Ta7GeCo4 (Cm), middle pair by MACE-MPA-0 (machine-learned potential) → pair interaction energy E_int (negative values indicate attraction) -0.240 eV